DFT results

triclinic Hf2ON2 (space group P1); r²SCAN; bulk modulus B_0 226 GPa